Relaxed structures from a DFT study of an Al vacancy near the interface of pseudomorphic Al0.25Ga0.75N on GaN(0001)

They can include metastable forms and reference structures, such as a clean host or a free molecule. Learned potentials proposed many of the starting structures, and made any amorphous part.

A periodic cell (Al39Ga280N320, charge +4, net moment 1 μB), relaxed in HSE06:
639
Lattice="12.7344 11.0283 0 -12.7344 11.0283 0 0 0 25.7721" pbc="T T T"
N -6.358 12.903 0.607
N 0.007 1.845 0.708
N -4.774 4.6 0.707
N -1.588 4.598 0.707
N 1.593 4.598 0.707
N 4.774 4.606 0.701
N -6.363 7.361 0.663
N -3.181 7.362 0.707
N 0.003 7.355 0.662
N 3.186 7.359 0.709
N 6.369 7.361 0.681
N -11.132 10.116 0.705
N -7.951 10.124 0.707
N -4.771 10.117 0.714
N -1.591 10.113 0.709
N 1.595 10.113 0.709
N 4.776 10.113 0.711
N 7.966 10.112 0.711
N 11.148 10.114 0.71
N -9.545 12.875 0.666
N -3.173 12.873 0.674
N 0.005 12.875 0.712
N 3.187 12.872 0.665
N 6.371 12.873 0.708
N 9.556 12.871 0.663
N -4.77 15.63 0.673
N -1.577 15.632 0.721
N 1.598 15.63 0.71
N 4.782 15.629 0.707
N -3.172 18.391 0.722
N 0.009 18.389 0.667
N 3.192 18.394 0.707
Ga -3.185 3.673 1.342
Ga -4.777 6.437 1.343
Ga -1.586 6.439 1.343
Ga 0.005 9.188 1.345
Ga -7.954 11.964 1.33
Ga -4.762 11.96 1.332
Ga 1.606 11.957 1.346
Ga 4.775 11.96 1.343
Ga 7.967 11.959 1.342
Ga 11.137 11.955 1.345
Ga -6.351 14.716 1.333
Ga 3.192 14.704 1.344
Ga 1.596 17.47 1.345
Ga 4.785 17.466 1.343
Ga 0.004 20.219 1.346
Ga -0.009 3.678 1.361
Ga 3.162 3.664 1.371
Ga 1.582 6.446 1.351
Ga 4.785 6.478 1.373
Ga -9.551 9.194 1.361
Ga -6.362 9.181 1.354
Ga -3.172 9.19 1.365
Ga 3.185 9.207 1.362
Ga 6.372 9.207 1.353
Ga 9.557 9.205 1.365
Ga -11.144 11.948 1.351
Ga -1.578 11.948 1.355
Ga -3.163 14.706 1.352
Ga 0.018 14.709 1.367
Ga 6.371 14.708 1.354
Ga -4.771 17.486 1.352
Ga -1.571 17.477 1.357
N -3.181 3.678 3.291
N 0.004 3.681 3.301
N 3.187 3.68 3.297
N -4.775 6.44 3.291
N -1.589 6.439 3.291
N 1.593 6.438 3.294
N 4.779 6.438 3.301
N -9.545 9.2 3.3
N -6.365 9.195 3.293
N -3.182 9.198 3.302
N 0.001 9.192 3.293
N 3.185 9.193 3.303
N 6.37 9.193 3.298
N 9.554 9.195 3.306
N -11.135 11.954 3.293
N -7.949 11.962 3.271
N -4.779 11.961 3.273
N -1.592 11.953 3.297
N 1.595 11.952 3.294
N 4.776 11.952 3.293
N 7.964 11.952 3.292
N 11.145 11.953 3.293
N -6.365 14.711 3.268
N -3.183 14.71 3.289
N 0.004 14.709 3.306
N 3.187 14.707 3.293
N 6.37 14.709 3.299
N -4.774 17.464 3.291
N -1.585 17.468 3.3
N 1.595 17.469 3.293
N 4.781 17.469 3.292
N 0.005 20.223 3.293
Ga 0.001 1.841 3.941
Ga -4.773 4.599 3.936
Ga -1.594 4.6 3.938
Ga 1.589 4.603 3.946
Ga 4.78 4.6 3.942
Ga -6.365 7.354 3.942
Ga -3.183 7.354 3.939
Ga -0.002 7.357 3.943
Ga 3.18 7.359 3.947
Ga 6.374 7.362 3.949
Ga -11.141 10.113 3.941
Ga -7.954 10.118 3.936
Ga -4.774 10.117 3.936
Ga -1.588 10.113 3.943
Ga 1.592 10.115 3.94
Ga 4.778 10.117 3.942
Ga 7.962 10.118 3.942
Ga 11.148 10.115 3.941
Ga -9.546 12.867 3.943
Ga -6.363 12.875 3.938
Ga -3.181 12.871 3.939
Ga 0.006 12.87 3.943
Ga 3.187 12.871 3.941
Ga 6.37 12.87 3.936
Ga 9.552 12.871 3.94
Ga -4.772 15.63 3.939
Ga -1.586 15.63 3.943
Ga 1.599 15.63 3.94
Ga 4.778 15.628 3.937
Ga -3.178 18.386 3.943
Ga 0.007 18.387 3.945
Ga 3.189 18.384 3.939
N 0.002 1.84 5.889
N -4.774 4.599 5.886
N -1.591 4.598 5.887
N 1.595 4.597 5.891
N 4.779 4.596 5.886
N -6.366 7.358 5.889
N -3.183 7.356 5.888
N 0.001 7.355 5.89
N 3.185 7.353 5.892
N 6.369 7.354 5.893
N -11.141 10.113 5.889
N -7.957 10.118 5.884
N -4.776 10.117 5.885
N -1.591 10.113 5.89
N 1.592 10.112 5.889
N 4.776 10.111 5.89
N 7.96 10.112 5.89
N 11.144 10.112 5.889
N -9.546 12.869 5.887
N -6.366 12.873 5.883
N -3.186 12.87 5.886
N 0 12.869 5.891
N 3.184 12.869 5.89
N 6.368 12.868 5.887
N 9.552 12.869 5.889
N -4.777 15.624 5.885
N -1.593 15.625 5.89
N 1.593 15.627 5.889
N 4.776 15.627 5.887
N -3.184 18.381 5.89
N 0.001 18.384 5.892
N 3.185 18.385 5.888
Ga -3.184 3.679 6.527
Ga -0.001 3.678 6.529
Ga 3.185 3.679 6.531
Ga -4.775 6.435 6.527
Ga -1.593 6.436 6.528
Ga 1.591 6.436 6.532
Ga 4.776 6.436 6.532
Ga -9.549 9.194 6.528
Ga -6.366 9.195 6.528
Ga -3.184 9.194 6.528
Ga 0.001 9.193 6.53
Ga 3.184 9.194 6.531
Ga 6.368 9.195 6.531
Ga 9.551 9.193 6.53
Ga -11.142 11.95 6.53
Ga 11.143 11.949 6.529
Ga -7.956 11.951 6.532
Ga -4.775 11.951 6.531
Ga -1.591 11.951 6.53
Ga 1.593 11.95 6.53
Ga 4.777 11.951 6.528
Ga 7.959 11.951 6.528
Ga -6.366 14.707 6.536
Ga -3.183 14.707 6.531
Ga 0.002 14.708 6.53
Ga 3.185 14.708 6.528
Ga 6.368 14.707 6.526
Ga -4.774 17.463 6.533
Ga -1.591 17.464 6.531
Ga 1.594 17.465 6.53
Ga 4.776 17.464 6.527
Ga 0.001 20.222 6.53
N -3.185 3.677 8.479
N -0.001 3.677 8.483
N 3.184 3.677 8.484
N -4.776 6.434 8.479
N -1.593 6.434 8.48
N 1.591 6.434 8.482
N 4.775 6.432 8.484
N -9.55 9.193 8.484
N -6.368 9.194 8.482
N -3.186 9.193 8.484
N -0.002 9.192 8.481
N 3.183 9.191 8.484
N 6.366 9.19 8.482
N 9.55 9.19 8.484
N -11.142 11.949 8.482
N -7.958 11.95 8.485
N -1.595 11.95 8.483
N 1.59 11.948 8.482
N 4.774 11.947 8.48
N 7.958 11.947 8.48
N 11.142 11.947 8.48
N -4.778 11.95 8.484
N -6.368 14.704 8.489
N -3.187 14.705 8.485
N -0.002 14.706 8.485
N 3.182 14.706 8.48
N 6.366 14.705 8.481
N -4.776 17.46 8.485
N -1.594 17.462 8.483
N 1.591 17.463 8.482
N 4.774 17.463 8.48
N -0.001 20.219 8.482
Ga -0.003 1.837 9.116
Ga -4.776 4.596 9.114
Ga -1.596 4.596 9.115
Ga 1.59 4.597 9.117
Ga 4.773 4.597 9.123
Ga -6.368 7.352 9.112
Ga -3.186 7.351 9.115
Ga -0.003 7.353 9.114
Ga 3.182 7.352 9.118
Ga 6.366 7.354 9.117
Ga -11.145 10.11 9.116
Ga -7.959 10.111 9.119
Ga -4.778 10.112 9.119
Ga -1.592 10.111 9.117
Ga 1.59 10.111 9.117
Ga 4.776 10.111 9.118
Ga 7.957 10.111 9.118
Ga 11.142 10.11 9.118
Ga -9.552 12.867 9.118
Ga -6.368 12.866 9.125
Ga -3.185 12.867 9.119
Ga -0.001 12.866 9.118
Ga 3.183 12.867 9.114
Ga 6.366 12.866 9.116
Ga 9.549 12.867 9.113
Ga -4.775 15.625 9.124
Ga -1.593 15.625 9.119
Ga 1.592 15.625 9.117
Ga 4.773 15.624 9.115
Ga -3.184 18.38 9.12
Ga -0.001 18.381 9.116
Ga 3.183 18.379 9.116
N -0.004 1.833 11.073
N -4.776 4.595 11.071
N -1.598 4.595 11.072
N 1.59 4.595 11.074
N 4.772 4.595 11.085
N -3.187 7.349 11.073
N 3.181 7.348 11.076
N -6.37 7.351 11.067
N -0.003 7.352 11.068
N 6.365 7.351 11.072
N -11.149 10.108 11.074
N -7.96 10.111 11.081
N -4.78 10.112 11.081
N -1.592 10.11 11.075
N 1.587 10.11 11.074
N 4.776 10.109 11.075
N 7.954 10.108 11.076
N 11.14 10.108 11.075
N -9.553 12.864 11.076
N -6.37 12.863 11.089
N -3.188 12.865 11.079
N -0.003 12.863 11.076
N 3.181 12.865 11.068
N 6.365 12.862 11.072
N 9.547 12.864 11.067
N -4.778 15.622 11.085
N -1.598 15.624 11.078
N 1.591 15.623 11.075
N 4.77 15.623 11.072
N -3.187 18.375 11.078
N -0.005 18.378 11.072
N 3.18 18.376 11.074
Ga -3.188 3.671 11.704
Ga -0.006 3.674 11.692
Ga 3.177 3.674 11.705
Ga -4.78 6.431 11.704
Ga -1.593 6.432 11.704
Ga 1.586 6.435 11.704
Ga 4.775 6.438 11.709
Ga -9.558 9.185 11.693
Ga -6.37 9.183 11.703
Ga -3.183 9.186 11.693
Ga -0.001 9.187 11.706
Ga 3.182 9.191 11.695
Ga 6.365 9.188 11.71
Ga 9.547 9.188 11.699
Ga -11.149 11.944 11.704
Ga -7.965 11.946 11.712
Ga -4.775 11.947 11.715
Ga -1.593 11.946 11.708
Ga 1.593 11.948 11.706
Ga 4.771 11.947 11.707
Ga 7.957 11.947 11.707
Ga 11.135 11.946 11.706
Ga -6.37 14.704 11.706
Ga -3.184 14.703 11.71
Ga -0.002 14.704 11.697
Ga 3.181 14.7 11.706
Ga 6.364 14.702 11.693
Ga -4.78 17.465 11.71
Ga -1.594 17.461 11.711
Ga 1.586 17.46 11.707
Ga 4.774 17.459 11.704
Ga -0.006 20.213 11.707
N -0.008 3.671 13.645
N -9.559 9.184 13.647
N -3.185 9.185 13.648
N 3.18 9.19 13.647
N 6.363 14.7 13.645
N -3.19 3.636 13.668
N 3.175 3.64 13.674
N -4.809 6.446 13.669
N -1.566 6.447 13.669
N 1.556 6.449 13.669
N 4.802 6.452 13.677
N -6.371 9.148 13.672
N -0.004 9.154 13.671
N 6.364 9.151 13.676
N 9.544 9.184 13.653
N -11.122 11.958 13.669
N -7.992 11.961 13.694
N -4.751 11.963 13.698
N -1.625 11.962 13.675
N 1.619 11.963 13.671
N 4.742 11.961 13.67
N 7.984 11.959 13.671
N 11.105 11.958 13.671
N -6.372 14.699 13.676
N -3.187 14.669 13.68
N -0.006 14.702 13.652
N 3.179 14.666 13.67
N -4.81 17.476 13.678
N -1.57 17.475 13.68
N 1.555 17.474 13.672
N 4.8 17.474 13.67
N -0.007 20.179 13.673
Ga -0.013 1.835 14.274
Ga -4.782 4.588 14.276
Ga -1.6 4.59 14.275
Ga 1.575 4.596 14.271
Ga 4.76 4.601 14.271
Al -6.372 7.34 14.262
Ga -3.187 7.345 14.275
Al -0.006 7.35 14.263
Ga 3.174 7.357 14.275
Al 6.366 7.352 14.273
Ga -11.151 10.101 14.275
Ga -7.969 10.089 14.265
Ga -4.775 10.091 14.267
Ga -1.594 10.104 14.277
Ga 1.59 10.108 14.277
Ga 4.771 10.107 14.28
Ga 7.955 10.106 14.283
Ga 11.133 10.104 14.281
Al -9.57 12.865 14.253
Ga -6.373 12.864 14.284
Al -3.176 12.869 14.265
Ga 0.002 12.866 14.278
Al 3.182 12.863 14.265
Ga 6.363 12.864 14.278
Al 9.543 12.862 14.265
Ga -4.773 15.628 14.277
Ga -1.591 15.621 14.286
Ga 1.588 15.618 14.279
Ga 4.773 15.616 14.277
Ga -3.19 18.38 14.289
Al -0.006 18.376 14.268
Ga 3.177 18.372 14.276
N -0.015 1.867 16.239
N -4.812 4.572 16.238
N -1.572 4.572 16.237
N 1.545 4.577 16.236
N 4.784 4.584 16.244
N -6.372 7.344 16.165
N -0.007 7.35 16.164
N 6.37 7.345 16.181
N -3.188 7.378 16.24
N 3.172 7.389 16.24
N -11.122 10.083 16.242
N -8 10.069 16.239
N -4.747 10.073 16.242
N -1.626 10.088 16.243
N 1.617 10.091 16.24
N 4.743 10.086 16.244
N 7.984 10.085 16.247
N 11.102 10.082 16.245
N -9.577 12.862 16.159
N -3.174 12.871 16.177
N 0 12.898 16.244
N 3.182 12.862 16.165
N 6.363 12.896 16.24
N 9.542 12.86 16.164
N 1.556 15.599 16.242
N 4.801 15.6 16.239
N -0.008 18.373 16.17
N 3.176 18.403 16.241
N -6.376 12.895 16.324
N -4.805 15.607 16.253
N -1.571 15.6 16.258
N -3.195 18.405 16.261
Ga -3.194 3.661 16.833
Al -0.017 3.671 16.826
Ga 3.154 3.668 16.813
Ga -4.786 6.424 16.832
Ga -1.589 6.428 16.83
Ga 1.574 6.437 16.83
Ga 4.768 6.457 16.825
Al -9.571 9.169 16.826
Ga -6.373 9.161 16.825
Al -3.176 9.171 16.828
Ga 0.001 9.177 16.832
Al 3.178 9.194 16.831
Ga 6.363 9.183 16.842
Al 9.541 9.185 16.841
Ga -11.167 11.939 16.828
Ga -8.028 11.913 16.769
Ga -4.724 11.916 16.777
Ga -1.581 11.942 16.833
Ga 1.603 11.949 16.833
Ga 4.767 11.948 16.835
Ga 7.958 11.947 16.837
Ga 11.119 11.943 16.833
Ga -3.186 14.701 16.848
Al 0 14.7 16.833
Ga 3.182 14.69 16.834
Al 6.362 14.697 16.831
Al -6.38 14.75 16.785
Ga -1.589 17.464 16.842
Ga 1.577 17.455 16.834
Ga 4.776 17.452 16.832
Ga -0.013 20.202 16.835
Ga -4.786 17.462 16.86
N -0.015 3.668 18.725
N -9.562 9.18 18.73
N -3.184 9.184 18.731
N 3.179 9.192 18.73
N 9.539 9.17 18.742
N -6.395 14.719 18.737
N -0.008 14.701 18.734
N 6.362 14.698 18.728
N -3.193 3.631 18.796
N 3.158 3.627 18.782
N -4.813 6.446 18.797
N -1.563 6.445 18.795
N 1.553 6.448 18.799
N 4.799 6.459 18.793
N -6.372 9.148 18.8
N -0.001 9.149 18.799
N 6.365 9.138 18.809
N -8.021 11.945 18.801
N -11.125 11.956 18.798
N -4.735 11.953 18.812
N -1.624 11.961 18.803
N 1.625 11.965 18.797
N 4.742 11.96 18.799
N 7.984 11.956 18.8
N 11.096 11.954 18.797
N -3.21 14.665 18.843
N 3.18 14.663 18.797
N -1.569 17.474 18.811
N 1.551 17.473 18.798
N 4.804 17.475 18.797
N -0.009 20.172 18.801
Ga -6.383 12.851 18.901
N -4.821 17.432 18.86
Ga 4.733 4.604 19.332
Ga -0.025 1.839 19.383
Ga -4.79 4.581 19.395
Ga -1.603 4.584 19.391
Ga 1.554 4.592 19.384
Al -6.371 7.333 19.394
Ga -3.186 7.339 19.387
Al -0.009 7.348 19.393
Al 6.358 7.348 19.407
Ga 3.167 7.37 19.389
Ga -11.152 10.093 19.389
Ga -7.977 10.068 19.369
Ga -4.769 10.071 19.373
Ga -1.592 10.095 19.389
Ga 1.596 10.108 19.394
Ga 4.767 10.106 19.396
Ga 7.959 10.103 19.402
Ga 11.125 10.096 19.396
Al -9.586 12.867 19.368
Al -3.164 12.862 19.387
Ga 0.013 12.872 19.389
Al 3.188 12.864 19.395
Ga 6.364 12.869 19.398
Al 9.539 12.86 19.395
Ga -4.815 15.578 19.431
Ga -1.578 15.623 19.393
Ga 1.589 15.614 19.394
Ga 4.781 15.61 19.395
Ga -3.189 18.376 19.411
Al -0.003 18.374 19.399
Ga 3.177 18.366 19.389
N 4.521 4.735 21.264
N -0.01 7.35 21.288
N 6.366 7.341 21.311
N -6.368 7.354 21.29
N -7.994 10.064 21.346
N -4.739 10.066 21.349
N -9.581 12.875 21.276
N -3.14 12.866 21.291
N 3.192 12.868 21.289
N 9.541 12.862 21.289
N -0.001 18.376 21.294
N -0.027 1.874 21.351
N -4.815 4.572 21.356
N -1.578 4.571 21.354
N 1.518 4.576 21.355
N -3.186 7.367 21.351
N 3.158 7.413 21.359
N -11.11 10.086 21.36
N -1.625 10.083 21.36
N 1.617 10.099 21.358
N 4.743 10.09 21.361
N 7.99 10.083 21.366
N 11.105 10.079 21.36
N 0.022 12.912 21.355
N 6.368 12.9 21.36
N -1.547 15.61 21.362
N 1.569 15.604 21.356
N 4.811 15.602 21.357
N -3.2 18.387 21.38
N 3.182 18.397 21.353
N -4.885 15.502 21.542
Ga -3.199 3.661 21.963
Al -0.039 3.672 21.959
Ga 3.096 3.658 21.974
Ga -4.786 6.419 21.964
Ga -1.586 6.42 21.962
Ga 1.567 6.444 21.958
Ga 4.76 6.52 21.974
Al -9.589 9.131 21.963
Ga -6.365 9.15 21.982
Al -3.144 9.128 21.965
Ga 0.013 9.172 21.965
Al 3.176 9.216 21.962
Ga 6.365 9.206 21.973
Al 9.546 9.19 21.97
Ga -11.225 11.932 21.965
Ga -1.499 11.922 21.973
Ga 11.107 11.942 21.964
Ga 1.625 11.956 21.966
Ga 4.774 11.957 21.965
Ga 7.96 11.951 21.967
Ga -3.046 14.652 22.028
Al 0.035 14.707 21.969
Ga 3.195 14.694 21.965
Al 6.366 14.698 21.965
Ga 4.784 17.449 21.965
Ga -4.8 17.525 22.038
Ga -1.575 17.475 21.981
Ga 1.582 17.453 21.967
Ga -0.013 20.201 21.968
Ga -8.322 11.755 22.061
Ga -4.41 11.755 22.075
N -5.725 14.591 22.161
N -5.901 14.636 23.41
N -3.187 3.636 23.919
N 3.175 3.638 23.917
N -0.012 3.671 23.853
N -4.806 6.455 23.919
N -1.554 6.45 23.918
N 1.56 6.456 23.92
N 4.817 6.479 23.922
N -9.541 9.203 23.851
N -6.36 9.154 23.923
N -3.175 9.187 23.852
N 0.006 9.152 23.92
N 3.185 9.21 23.857
N 6.367 9.157 23.927
N 9.56 9.206 23.861
N -4.698 11.948 23.918
N -11.097 11.977 23.913
N -7.987 11.989 23.893
N -1.608 11.964 23.919
N 1.635 11.973 23.921
N 4.746 11.972 23.921
N 7.995 11.969 23.922
N 11.111 11.971 23.919
N -3.105 14.663 23.944
N 0.028 14.708 23.859
N 3.195 14.668 23.92
N 6.37 14.707 23.858
N -1.544 17.492 23.932
N 1.566 17.487 23.922
N 4.814 17.486 23.919
N 0.008 20.188 23.922
N -4.79 17.535 23.961
Ga -0.013 1.844 24.538
Ga -4.782 4.589 24.532
Ga -1.607 4.592 24.533
Ga 1.514 4.612 24.544
Al -6.363 7.335 24.544
Ga -3.179 7.341 24.535
Al -0.009 7.358 24.541
Ga 3.142 7.419 24.544
Ga -11.138 10.107 24.537
Ga -1.582 10.099 24.54
Ga 1.594 10.123 24.536
Ga 4.776 10.126 24.538
Ga 7.968 10.12 24.537
Ga 11.145 10.12 24.536
Ga -6.334 12.816 24.451
Ga 0.027 12.879 24.542
Al 3.195 12.873 24.542
Ga 6.371 12.877 24.532
Al 9.548 12.869 24.541
Ga 1.616 15.626 24.537
Ga 4.789 15.619 24.532
Ga -4.615 15.723 24.54
Al 0.019 18.392 24.547
Ga 3.191 18.378 24.536
Ga 4.49 4.778 24.63
Al 6.378 7.388 24.577
Ga -4.754 10.049 24.567
Ga -7.955 10.062 24.56
Al -9.575 12.88 24.571
Al -3.123 12.874 24.582
Ga -1.51 15.646 24.561
Ga -3.14 18.433 24.559
